First-principles data

PET-OMat-S (machine-learned potential) predicts that orthorhombic zirconium orthogermanate (ZrGeO<sub>4</sub>) in No. 65 has a bulk modulus K of 196 GPa. Measurements on ZrGeO4 (I41/a) find a bulk modulus of 238 GPa.
PET-MAD-S 1.6+D3(BJ) (machine-learned potential) predicts that Hf3S4Se2 in P3m1 has a bulk modulus K of 31 GPa.
MACE-MPA-0 (machine-learned potential) gives Nd2O2Te in P-3m1 a bulk modulus K of 78 GPa.
SevenNet-l3i5 (machine-learned potential) predicts that trigonal InAl<sub>2</sub>P<sub>3</sub> in No. 156 has a bulk modulus K of 68 GPa.
DFT (PBEsol) predicts that orthorhombic In<sub>2</sub>GaAs<sub>3</sub> in No. 44 (on the lattice of In2GaSb3) has a bulk modulus K of 17 GPa.
DFT (PBE) gives rock-salt GaP in Fm-3m a bulk modulus K of 88 GPa. In experiments on GaP (F-43m), the bulk modulus is 88.8 GPa (single crystal, 300 K, from single-crystal elastic constants).
optB88-vdW predicts that cubic YPb<sub>3</sub> in No. 221 has a bulk modulus K of 52 GPa.
DFT (PBEsol) predicts that orthorhombic Sc<sub>4</sub>YN<sub>5</sub> in No. 71 has a bulk modulus K of 201 GPa.